Simulation summary

r2SCAN run on a-Ga-Zn-O (cation ratio Ga:Zn = 1:5), Zn atom (with a share of the trapped electrons; neighbours O at 1.94, 2.05 and 2.06 Å; nearest metal Zn at 2.52 Å; 2.62 Å from the defect) at interstitial H (charge -1; as a hydroxyl; nearest metals Ga at 2.2 Å, Ga at 2.5 Å, Zn at 2.6 Å, Zn at 2.6 Å and Zn at 2.9 Å) (remark: such values missed their lab check; a learned potential made the glass; it may ionize in a larger cell; metals trap two of the electrons, and in HSE06 such forms are almost never as stable as charge +1) finished: ⁶⁷Zn NMR quadrupolar coupling parameter C_Q = -12.2 MHz, electric-field-gradient (EFG) asymmetry η = 0.58
r2SCAN run on a-Ga-Zn-O (cation ratio Ga:Zn = 5:1), Zn atom (bonded to 4 O; 2.64 Å from the defect) at interstitial H (charge +1; as a hydroxyl; nearest metals Ga at 2.3 Å, Ga at 2.4 Å, Ga at 2.6 Å, Zn at 2.6 Å and Ga at 3.1 Å) (remark: such values missed their lab check; a learned potential made the glass) finished: ⁶⁷Zn NMR quadrupolar coupling parameter C_Q = -26.5 MHz, electric-field-gradient (EFG) asymmetry η = 0.71
r2SCAN run on amorphous indium gallium zinc oxide with an atomic ratio of In:Ga:Zn = 2:3:1, Zn atom (bonded to 4 O; 3.60 Å from the defect) at an O vacancy (charge 0; the missing O was bonded to 3 In; nearest metals In at 1.8 Å, In at 2.0 Å, In at 2.5 Å, Zn at 3.4 Å and Ga at 3.5 Å) (remark: such values missed their lab check; a learned potential made the glass) finished: ⁶⁷Zn NMR quadrupolar coupling parameter C_Q = 17.3 MHz, electric-field-gradient (EFG) asymmetry η = 0.54
r2SCAN run on a-Ga-Zn-O (cation ratio Ga:Zn = 1:1), Zn atom (bonded to 4 O; 2.90 Å from the defect) (the lower in coupling of 2 such) at interstitial H (charge -1; as H on metal; nearest metals Zn at 1.6 Å, Zn at 1.8 Å, Ga at 2.8 Å, Zn at 2.9 Å and Zn at 2.9 Å) (remark: such values missed their lab check; a learned potential made the glass; usually not the lowest form at this charge) finished: ⁶⁷Zn NMR quadrupolar coupling parameter C_Q = -17.9 MHz, electric-field-gradient (EFG) asymmetry η = 0.76
HSE06 on r2SCAN geometries run on a-Ga-Zn-O (cation ratio Ga:Zn = 2:1), Zn atom (bonded to 4 O; 2.53 Å from the defect) at interstitial H (charge -1; as a hydroxyl; nearest metals Ga at 2.5 Å, Zn at 2.5 Å, Zn at 2.5 Å, Zn at 2.6 Å and Ga at 2.7 Å) (remark: such values missed their lab check; a learned potential made the glass; metals trap two of the electrons; includes a lasting rearrangement of the glass) finished: ⁶⁷Zn NMR quadrupolar coupling parameter C_Q = -21.4 MHz
LAK on r2SCAN geometries run on a-In-Zn-O (cation ratio In:Zn = 1:2), Zn atom (bonded to 5 O; to 4 O without the defect; 3.92 Å from the defect) at interstitial H (charge -1; as H on metal; nearest metals Zn at 1.6 Å, In at 1.8 Å, Zn at 2.4 Å, Zn at 2.9 Å and Zn at 3.1 Å) (remark: such values missed their lab check; a learned potential made the glass; usually not the lowest form at this charge; the sign means little, as η is near 1) finished: ⁶⁷Zn NMR quadrupolar coupling parameter C_Q = -24.2 MHz
r2SCAN run on amorphous In-Zn oxide (In:Zn = 1:5), Zn atom (bonded to 4 O; to 5 O without the defect; 3.40 Å from the defect) at interstitial H (charge -1; as H on metal; nearest metals Zn at 1.6 Å, Zn at 1.8 Å, Zn at 2.2 Å, Zn at 3.3 Å and Zn at 3.3 Å) (remark: such values missed their lab check; a learned potential made the glass; usually not the lowest form at this charge; includes a lasting rearrangement of the glass) finished: ⁶⁷Zn NMR quadrupolar coupling parameter C_Q = -18.2 MHz, electric-field-gradient (EFG) asymmetry η = 0.64
LAK on r2SCAN geometries run on amorphous In-Ga-Zn oxide (In:Ga:Zn = 3:2:1), Zn atom (bonded to 4 O; 2.91 Å from the defect) at interstitial H (charge +1; as a hydroxyl; nearest metals Ga at 2.4 Å, Zn at 2.5 Å, Ga at 2.8 Å, Zn at 2.9 Å and Ga at 3.1 Å) (remark: such values missed their lab check; a learned potential made the glass) finished: ⁶⁷Zn NMR quadrupolar coupling parameter C_Q = -22.3 MHz
LAK on r2SCAN geometries run on amorphous indium gallium zinc oxide with an atomic ratio of In:Ga:Zn = 5:1:6, Zn atom (bonded to 4 O; 2.69 Å from the defect) at interstitial H (charge +1; as a hydroxyl; nearest metals In at 2.6 Å, In at 2.6 Å, Zn at 2.7 Å, Zn at 2.7 Å and In at 3.0 Å) (remark: such values missed their lab check; a learned potential made the glass; the sign means little, as η is near 1) finished: ⁶⁷Zn NMR quadrupolar coupling parameter C_Q = 12.8 MHz
HSE06 on r2SCAN geometries run on amorphous In-Ga-Zn oxide (In:Ga:Zn = 3:1:1), Zn atom (bonded to 4 O; 3.66 Å from the defect) at interstitial H (charge -1; as H on metal; nearest metals Zn at 1.6 Å, In at 2.3 Å, In at 2.6 Å, Zn at 3.7 Å and Ga at 3.7 Å) (remark: such values missed their lab check; a learned potential made the glass; usually not the lowest form at this charge; includes a lasting rearrangement of the glass) finished: ⁶⁷Zn NMR quadrupolar coupling parameter C_Q = -32.9 MHz
HSE06 on r2SCAN geometries run on amorphous In-Ga-Zn oxide (In:Ga:Zn = 2:1:2), Zn atom (neighbours O at 1.90, 1.95, 2.00 and 2.02 Å; nearest metal Zn at 3.06 Å; 2.7 Å from the defect) at an O vacancy (charge +2; the missing O was bonded to 1 In, 1 Ga and 1 Zn; nearest metals Zn at 2.7 Å, Zn at 2.7 Å, Ga at 2.8 Å, In at 3.1 Å and Ga at 3.6 Å) (remark: such values missed their lab check; a learned potential made the glass; includes a lasting rearrangement of the glass; the sign means little, as η is near 1) finished: ⁶⁷Zn NMR quadrupolar coupling parameter C_Q = 23.1 MHz, electric-field-gradient (EFG) asymmetry η = 0.98
r2SCAN with semicore states run on amorphous indium gallium zinc oxide with an atomic ratio of In:Ga:Zn = 5:1:3, Zn atom (bonded to 4 O at 1.90 to 2.10 Å), defect-free, quenched sample 6 (remark: such values missed their lab check; a learned potential made the glass) finished: ⁶⁷Zn NMR quadrupolar coupling parameter C_Q = -29.0 MHz
HSE06 on r2SCAN geometries run on amorphous In-Zn oxide (In:Zn = 1:3), Zn atom (neighbours O at 1.95, 1.99, 2.04 and 2.07 Å; nearest metal Zn at 2.81 Å; 2.44 Å from the defect) at interstitial H (charge +1; as a hydroxyl; nearest metals Zn at 2.4 Å, Zn at 2.4 Å, Zn at 2.5 Å, Zn at 2.5 Å and In at 3.0 Å) (remark: such values missed their lab check; a learned potential made the glass; includes a lasting rearrangement of the glass) finished: ⁶⁷Zn NMR quadrupolar coupling parameter C_Q = -17.6 MHz, electric-field-gradient (EFG) asymmetry η = 0.86
HSE06 on r2SCAN geometries run on amorphous indium gallium zinc oxide with an atomic ratio of In:Ga:Zn = 1:3:6, Zn atom (bonded to 4 O; 2.89 Å from the defect) at an O vacancy (charge +2; the missing O was bonded to 1 In, 1 Ga and 2 Zn; nearest metals Ga at 2.2 Å, Zn at 2.2 Å, Zn at 2.3 Å, In at 2.5 Å and Zn at 2.9 Å) (remark: such values missed their lab check; a learned potential made the glass) finished: ⁶⁷Zn NMR quadrupolar coupling parameter C_Q = -23.3 MHz
HSE06 on r2SCAN geometries run on a-In-Zn-O (cation ratio In:Zn = 1:1), Zn atom (neighbours O at 1.88, 1.90 and 1.91 Å; nearest metal Zn at 2.70 Å; 2.88 Å from the defect) at interstitial H (charge +1; as a hydroxyl; nearest metals Zn at 2.5 Å, Zn at 2.5 Å, In at 2.6 Å, Zn at 2.9 Å and Zn at 2.9 Å) (remark: such values missed their lab check; a learned potential made the glass) finished: ⁶⁷Zn NMR quadrupolar coupling parameter C_Q = 54.7 MHz, electric-field-gradient (EFG) asymmetry η = 0.11
HSE06 on r2SCAN geometries run on a-Ga-Zn-O (cation ratio Ga:Zn = 1:2), Zn atom (bonded to 3 O and 1 H; to 4 O without the defect; 1.97 Å from the defect) at an O vacancy holding two H (charge 0; as two H on metals; the missing O was bonded to 1 Ga and 3 Zn; nearest metals Ga at 1.8 Å, Zn at 2.1 Å, Zn at 2.2 Å, Zn at 3.1 Å and Zn at 3.2 Å) (remark: such values missed their lab check; a learned potential made the glass; includes a lasting rearrangement of the glass) finished: ⁶⁷Zn NMR quadrupolar coupling parameter C_Q = 40.9 MHz
HSE06 on r2SCAN geometries run on amorphous InGaZnO4 (cooled at 3 K/ps), Zn atom (bonded to 5 O; 3.76 Å from the defect) at an O vacancy with one H 3.4 Å away (charge -1; as H on metal; the missing O was bonded to 2 Ga and 2 Zn; the metals nearest to the vacant site are Zn at 1.3 Å, Zn at 1.6 Å, Ga at 2.3 Å, In at 2.8 Å and Ga at 3.2 Å) (remark: such values missed their lab check; a learned potential made the glass; it may ionize in a larger cell; metals trap two of the electrons, and in HSE06 such forms are almost never as stable as charge +1) finished: ⁶⁷Zn NMR quadrupolar coupling parameter C_Q = 13.1 MHz
LAK on r2SCAN geometries run on amorphous In-Ga-Zn oxide (In:Ga:Zn = 1:1:4), Zn atom (bonded to 3 O; to 4 O without the defect; 3.82 Å from the defect) at interstitial H (charge -1; as a hydroxyl; nearest metals Zn at 2.5 Å, Zn at 2.5 Å, In at 2.7 Å, Zn at 2.7 Å and Zn at 2.8 Å) (remark: such values missed their lab check; a learned potential made the glass; metals trap two of the electrons, and in HSE06 such forms are almost never as stable as charge +1; includes a lasting rearrangement of the glass) finished: ⁶⁷Zn NMR quadrupolar coupling parameter C_Q = 50.9 MHz
LAK on r2SCAN geometries run on a-In-Zn-O (cation ratio In:Zn = 2:1), Zn atom (bonded to 4 O; 3.75 Å from the defect) at an O vacancy (charge 0; the missing O was bonded to 3 In; nearest metals In at 1.3 Å, In at 1.7 Å, In at 3.4 Å, Zn at 3.5 Å and In at 3.5 Å) (remark: such values missed their lab check; a learned potential made the glass; the structure isn't a minimum in HSE06; it may ionize in a larger cell; includes a lasting rearrangement of the glass) finished: ⁶⁷Zn NMR quadrupolar coupling parameter C_Q = 22.7 MHz
r2SCAN run on amorphous indium gallium zinc oxide with an atomic ratio of In:Ga:Zn = 1:2:1, Zn atom (bonded to 3 O; to 4 O without the defect; 3.84 Å from the defect) at an O vacancy (charge 0; the missing O was bonded to 1 In and 2 Ga; nearest metals Ga at 1.6 Å, Ga at 1.6 Å, In at 2.9 Å, Ga at 3.1 Å and Zn at 3.1 Å) (remark: such values missed their lab check; a learned potential made the glass) finished: ⁶⁷Zn NMR quadrupolar coupling parameter C_Q = 50.7 MHz, electric-field-gradient (EFG) asymmetry η = 0.36
r2SCAN run on amorphous indium gallium zinc oxide with an atomic ratio of In:Ga:Zn = 4:1:1, Zn atom (bonded to 4 O; 3.50 Å from the defect) at an O vacancy holding two H (charge +2; as one H on metal and a hydroxyl; the missing O was bonded to 3 In; nearest metals In at 2.1 Å, In at 2.1 Å, In at 2.2 Å, In at 3.0 Å and In at 3.5 Å) (remark: such values missed their lab check; a learned potential made the glass; the structure isn't a minimum in HSE06) finished: ⁶⁷Zn NMR quadrupolar coupling parameter C_Q = -23.7 MHz, electric-field-gradient (EFG) asymmetry η = 0.48
HSE06 on r2SCAN geometries run on amorphous indium gallium zinc oxide with an atomic ratio of In:Ga:Zn = 2:1:3, Zn atom (bonded to 5 O; 3.58 Å from the defect) at interstitial H (charge -1; as a hydroxyl; nearest metals Zn at 2.4 Å, Ga at 2.5 Å, Ga at 2.5 Å, Ga at 2.6 Å and Zn at 3.3 Å) (remark: such values missed their lab check; a learned potential made the glass; metals trap two of the electrons, and in HSE06 such forms are almost never as stable as charge +1; includes a lasting rearrangement of the glass) finished: ⁶⁷Zn NMR quadrupolar coupling parameter C_Q = 16.5 MHz